| Formula | Symmetry | Case | Theory | Remark | Result |
|---|---|---|---|---|---|
| indium gallium zinc oxide (InGaZnO4) | P2/m, monoclinic | Li replacing Zn (Li_{Zn}), Ga and Zn ordered in rows, charge +1, spin 1, about C1 symmetry | DD-PBE0 on HSE06 geometries | - | total gallium spin population -0.04 electrons; total indium spin population -0.01 electrons; total lithium spin population -0.01 electrons; total oxygen spin population 2.04 electrons; total zinc spin population 0.01 electrons |
| α-quartz silicon(IV) oxide | - | C replacing Si paired with H in an interstitial position (C_{Si}–H_{i}), charge 0, spin 1/2, about C1 symmetry | DD-PBE0 on HSE06 geometries | this charge is never the stable one | total carbon spin population 0.69 electrons; total hydrogen spin population 0.00 electrons; total oxygen spin population 0.28 electrons; total silicon spin population 0.02 electrons |
| the reaction CHC(O)NC* → CNCO* + CH* on Ru(10-15) | - | - | RPBE//rev-vdW-DF2 | - | activation energy (E_a) relative to the adsorbed reactant state 0.66 eV |
| clean p(2×2)-reconstructed Si(100) surface with asymmetric (buckled) dimers after uptake of 3.4 Cl atoms/nm² | - | reaction HCl(g) → Cl(surface) + 1/2 H2(g), 1.18 nm² cell | HSE06//r2SCAN+rVV10 | r2SCAN+rVV10 missed its lab check on metals | ΔE_r averaged over coverage from 0 to this value -1.68 eV |
| free-standing (112) slab of tetragonal (P42/nmc) HfO2 with 8 cation layers | - | indexed on a 3.6 × 3.6 × 5.2 Å cell, with 1 H2O taken up on each face per 36 Å² cell | r2SCAN+rVV10 | not checked against measurements; it may have no barrier to the lower form; sensitive to the arrangement of H; only metastable | effective CN in cation plane 7, counted from the surface of higher vacuum energy 6.1; effective CN in cation plane 8, counted from the surface of higher vacuum energy 5.7 |